Computed values

Tl2CdBr2Cl2 in Ama2 by r²SCAN+rVV10 -> Eb (hydrogenic acceptor) 148.2 meV, hydrogenic acceptor radius 4.7 Å, donor level depth EC − ED (hydrogenic model) 150.1 meV, effective Bohr radius of a hydrogenic donor 4.7 Å, effective static dielectric constant seen by a point charge 12.6
ordered Bi2Se1.5S1.5 in Pmc2_1 by r²SCAN+rVV10 -> Eb (hydrogenic acceptor) 4.1 meV, hydrogenic acceptor radius 30.7 Å, donor level depth EC − ED (hydrogenic model) 2.5 meV, effective Bohr radius of a hydrogenic donor 48.4 Å, effective static dielectric constant seen by a point charge 59.9